First-principles data

formula; case; method; remark; initial-state contribution to the O 1s binding energy shift from the average over O atoms in the defect-free film [eV]; O 1s binding energy shift without final-state effects, relative to the same atom in the absence of the defect [eV]
low-density non-crystalline InGaZnO4 (mass density 4.75 g/cm³); "O atom (bonded to 2 In and 1 Ga; 3.33 Å from the defect) at interstitial H (charge -1; as a hydroxyl; nearest metals Zn at 2.5 Å, In at 2.8 Å, Ga at 2.9 Å, In at 2.9 Å and Ga at 3.5 Å)"; r2SCAN meta-GGA; "not checked against measurements; a learned potential made the glass; it may ionize in a larger cell; metals trap two of the electrons, and in HSE06 such forms are almost never as stable as charge +1; includes a lasting rearrangement of the glass; without the cell's charged background, about 0.2 eV higher per unit of positive charge; with the core hole its sign may differ"; -0.04; 0.10